DFT (r2SCAN) gives S4 Sn3 Zn1 (space group P3m1) a volume of 31 Å³/atom. DFT-PBEsol gives defect chalcopyrite CdGa2Te4 (space group I-4) (-1% biaxial strain in the (100) plane) a calculated smallest direct gap of 1.094 eV. PBE+U predicts that EuZnAl (space group Pnma) has a formation energy of -0.3 eV/atom. DFT (LDA) gives In8 S1 Se6 Te1 (space group Cm) a calculated band gap of 0.2 eV. DFT (LDA) predicts that WMo (space group R-3m) has a formation energy of 0.4 eV/atom. MS2 predicts that a sheet of MoSe2 has an ionization potential of 5.5 eV. MACE-MPA-0 (machine-learned potential) gives Hf1 O4 V1 (space group I4̄m2) (started as F222) an energy relative to the I-4m2 structure of 0.00 meV/atom. rev-vdW-DF2 gives Se4 Ta1 Y1 (space group P6̄m2) a density of states within about 0.2 eV of the Fermi level of 1.074 states/eV per atom.